Relaxed structures from a DFT study of these cases:
- an N dangling bond (backed by two Si) with added F near the interface of Si3N4 on the polar faces of GaN
- an N dangling bond (backed by two Si) near the interface of Si3N4 on the polar faces of GaN

They can include metastable forms and reference structures, such as a clean host or a free molecule. Learned potentials proposed many of the starting structures, and made any amorphous part.

A periodic cell (FGa75H20N146Si50, charge -2), relaxed in HSE06:
292
Lattice="11.4786 0 0 -0.4415 11.4701 0 -0.2932 -0.2245 23.9293" pbc="T T T"
H 7.191 10.344 0.031
N 10.156 1.253 0.448
N 0.006 6.654 0.558
N 9.168 4.422 0.689
N 6.105 4.997 0.733
N 6.99 1.985 0.83
N 3.832 2.744 0.845
N 2.158 8.878 0.834
N 10.527 9.655 0.788
N 4.305 11.124 0.799
N 1.679 0.452 0.878
N 0.741 3.592 0.855
N 3.037 5.798 0.895
N 8.288 7.376 0.924
N 5.251 8.1 0.893
N 7.407 10.425 1.014
Ga 8.739 2.516 1.244
Ga 10.115 7.859 1.349
Ga 9.22 10.995 1.306
Ga 0.391 1.702 1.357
Ga 5.683 3.196 1.398
Ga 10.93 4.9 1.419
Ga 7.82 5.576 1.434
Ga 4.742 6.278 1.399
Ga 1.762 7.052 1.361
Ga 0.83 10.199 1.388
Ga 6.523 0.294 1.462
Ga 3.372 0.928 1.451
Ga 2.565 4.101 1.465
Ga 3.908 9.365 1.485
Ga 6.987 8.636 1.551
N 0.345 1.753 3.339
N 8.792 2.514 3.27
N 10.954 4.845 3.341
N 10.094 7.858 3.312
N 9.212 10.949 3.293
N 6.528 0.207 3.412
N 3.469 0.961 3.406
N 5.647 3.273 3.365
N 2.56 4.01 3.408
N 7.863 5.559 3.362
N 4.809 6.328 3.376
N 1.679 7.102 3.351
N 3.902 9.376 3.408
N 0.805 10.132 3.363
N 6.995 8.624 3.457
Ga 1.675 0.462 3.978
Ga 10.084 1.245 3.992
Ga 7.007 2.009 3.954
Ga 3.895 2.745 4.024
Ga 0.792 3.519 3.994
Ga 9.198 4.278 3.975
Ga 6.095 5.039 4.012
Ga 3.016 5.816 3.967
Ga -0.064 6.612 4.013
Ga 8.339 7.341 4.007
Ga 5.222 8.093 4.048
Ga 2.115 8.872 4.016
Ga 10.519 9.657 3.972
Ga 7.451 10.437 4.005
Ga 4.338 11.169 4.054
N 7.005 1.988 5.926
N 0.803 3.509 5.947
N 9.207 4.273 5.925
N 3.018 5.804 5.932
N 8.337 7.341 5.947
N 10.52 9.648 5.929
N 1.684 0.458 5.952
N 10.088 1.221 5.954
N 3.9 2.743 5.972
N 6.113 5.03 5.95
N -0.074 6.582 5.956
N 5.225 8.096 5.98
N 2.126 8.875 5.961
N 7.452 10.414 5.954
N 4.342 11.161 5.993
Ga 6.559 0.209 6.599
Ga 3.443 0.964 6.619
Ga 0.376 1.729 6.621
Ga 8.759 2.491 6.587
Ga 5.671 3.242 6.591
Ga 2.573 4.021 6.592
Ga 10.972 4.784 6.585
Ga 7.88 5.55 6.563
Ga 4.781 6.296 6.586
Ga 1.708 7.082 6.581
Ga 10.095 7.878 6.597
Ga 7.004 8.625 6.573
Ga 3.893 9.372 6.604
Ga 0.802 10.15 6.612
Ga 9.211 10.909 6.616
N 8.759 2.484 8.535
N 5.669 3.225 8.536
N 2.577 4.004 8.543
N 10.987 4.771 8.528
N 7.881 5.552 8.494
N 4.793 6.273 8.522
N 1.713 7.072 8.514
N 10.103 7.896 8.538
N 7.005 8.621 8.51
N 3.897 9.349 8.533
N 6.554 0.186 8.555
N 3.448 0.955 8.566
N 0.387 1.716 8.587
N 0.81 10.135 8.57
N 9.213 10.896 8.571
Ga 9.203 4.286 9.137
Ga -0.064 6.583 9.117
Ga 8.333 7.34 9.126
Ga 5.241 8.067 9.121
Ga 10.087 1.214 9.201
Ga 6.994 1.969 9.199
Ga 3.899 2.738 9.22
Ga 0.835 3.502 9.24
Ga 6.13 5.004 9.161
Ga 3.019 5.787 9.182
Ga 2.134 8.848 9.199
Ga 7.443 10.389 9.207
Ga 4.326 11.133 9.178
Ga 1.707 0.423 9.276
Ga 10.547 9.666 9.296
N -0.082 6.6 11.021
N 8.345 7.347 11.033
N 5.266 8.019 11.033
N 10.07 1.215 11.134
N 9.199 4.311 11.055
N 6.149 4.961 11.101
N 3.017 5.783 11.111
N 2.155 8.807 11.13
N 4.296 11.08 11.103
N 1.717 0.391 11.231
N 7 1.948 11.156
N 3.903 2.738 11.164
N 0.836 3.507 11.226
N 7.43 10.381 11.174
N 10.559 9.714 11.315
Ga 8.784 2.534 11.716
Ga 10.963 4.84 11.66
Ga 7.874 5.595 11.739
Ga 4.807 6.239 11.703
Ga 1.658 7.022 11.75
Ga 10.09 7.868 11.738
Ga 7 8.559 11.712
Ga 3.949 9.257 11.708
Ga 6.475 0.152 11.753
Ga 0.369 1.68 11.842
Ga 5.669 3.198 11.795
Ga 3.48 0.936 11.867
Ga 2.617 4.044 11.925
Ga 9.137 10.976 11.895
Ga 0.956 10.064 12.026
H 3.639 1.062 13.428
H 0.253 1.464 13.379
N 6.134 0.078 13.591
N 9.006 2.897 13.559
N 10.805 5.153 13.586
N 5.048 6.082 13.579
N 1.354 7.068 13.627
N 9.981 7.767 13.623
N 6.996 8.233 13.584
N 4.106 8.673 13.61
N 8.1 5.714 13.655
N 2.963 4.298 13.778
N 5.617 3.138 13.87
N 1.61 9.716 13.899
N 9.065 -0.033 13.964
H 0.003 4.494 14.008
H 6.585 3.413 14.066
Si 9.187 4.519 14.097
H 4.235 9.591 14.054
Si -0.219 6.798 14.25
Si 8.393 7.373 14.166
Si 5.488 7.597 14.202
Si 4.565 4.648 14.366
Si 2.44 8.196 14.363
H 0.497 2.589 14.462
H 9.36 10.931 14.515
Si 5.658 1.384 14.679
Si 6.988 11.201 14.653
Si 8.928 1.687 14.762
N 0.6 3.354 15.126
N 7.337 1.386 15.336
Si 2.21 3.893 15.263
Si 0.995 10.448 15.26
N 1.63 0.658 15.486
N 10.76 10.571 15.66
N 3.48 2.764 15.75
N 9.263 4.234 15.754
N 2.958 7.669 15.837
N 10.223 1.762 15.933
N 5.698 7.667 15.904
N 8.458 7.834 15.865
N 6.612 10.182 15.94
N 4.691 0.516 15.963
N -0.403 6.753 16.004
N 4.72 4.87 16.085
Si 10.7 3.395 16.194
Si 0.054 0.724 16.324
Si 2.969 1.282 16.363
H 9.079 4.999 16.387
N 1.92 5.189 16.406
Si 7.025 8.581 16.451
Si 4.266 7.928 16.798
N 1.314 9.672 16.829
Si 9.793 7.545 16.899
Si 5.273 10.871 16.908
Si 4.514 3.392 17.014
H 6.403 2.087 17.105
Si 3.435 5.482 17.14
Si 0.502 5.745 17.156
Si -0.307 10.061 17.259
N 4.232 9.537 17.428
N 11.084 4.213 17.627
N 2.17 1.752 17.741
N 5.678 2.394 17.753
H 6.806 6.031 17.863
N -0.117 0.159 18.002
N 10.27 8.865 17.951
Si 2.579 9.63 17.96
N 9.395 6.393 18.095
N 4.019 6.761 18.096
N 6.799 0.113 18.203
N 3.535 4.129 18.232
N 7.08 8.776 18.167
F 2.649 11.136 18.43
H 8.837 2.109 18.564
N 0.609 6.755 18.601
Si 7.928 5.97 18.815
Si 2.605 2.823 18.865
Si 7.352 10.368 18.896
N 9.714 2.184 19.073
Si 10.086 3.884 19.057
Si 5.85 1.293 19.178
Si 10.415 0.647 19.381
N 8.362 4.405 19.367
Si 10.568 6.513 19.372
N 2.105 8.898 19.495
N 8.968 10.673 19.517
Si 10.101 9.3 19.641
Si 6.491 8.126 19.715
Si 4.25 6.29 19.78
N 3.854 2.247 19.971
Si 1.596 7.296 19.956
N 5.026 -0.079 20.075
N 1.36 3.104 20.068
N 10.93 4.987 20.097
N 5.429 4.917 20.19
N 2.556 5.905 20.318
N 7.492 6.86 20.255
N 9.891 7.77 20.32
N 4.889 7.935 20.289
N 6.646 9.743 20.344
N 6.382 2.482 20.396
Si 7.094 4.038 20.445
N 2.129 0.338 20.67
Si 4.861 3.365 20.701
Si 1.138 4.71 20.652
N -0.068 9.901 20.667
Si 1.685 10.096 20.725
Si 3.772 0.755 20.808
Si 4.792 9.734 20.86
N 10.99 0.973 21.134
Si 1.136 1.649 21.076
H -0.443 10.728 21.143
Si 8.685 7.378 21.465
H 0.116 8.238 21.518
N 0.669 7.383 21.582
N 3.146 9.886 21.78
Si 7.277 10.091 21.927
N 8.379 0.282 22.162
N 7.346 4.309 22.185
N 8.211 8.739 22.345
N 4.462 3.657 22.37
N 0.758 4.865 22.361
N 9.525 6.036 22.379
H 7.569 0.828 22.47
N 4.099 0.984 22.491
Si 9.812 1.275 22.477
N 10.109 3.052 22.538
N 5.557 10.149 22.458
N 1.657 2.327 22.59
H 5.467 6.141 22.553
Si -0.194 6.258 22.653
Si 8.952 4.409 22.837
Si 5.75 4.734 22.893
Si 3.408 2.429 23.05
Si 4.071 10.866 22.973
Si 0.366 3.381 23.058
H 1.929 8.658 23.744
H 10.16 9.406 23.698
H 7.954 7.324 23.844
H 4.998 7.94 23.805
